Computed values

formula & space group & case & theory & remark & surface energy σ [J m⁻²] & experiment \\
\hline
HfO2 & P42/nmc & (100) surface, 8.9 Å film & DFT-LDA & doubtful: it includes the strain energy of another functional's geometry & 1.86 & - \\
white tin (tin) & - & (100) facet, 17.3 Å film & DFT-LDA & - & 0.57 & Sn (I41/amd): mean surface energy = 0.685 J/m² (in Sn vapour, wire stretching) \\
ThCr2Si2-type BaZn$_{2}$As$_{2}$(101) & - & 11.7 Å film & GGA-PBE & - & 0.64 & - \\
Co2GeSi & P21 & (001) surface, 9.0 Å film & SevenNet-l3i5 (machine-learned potential) & - & 1.58 & - \\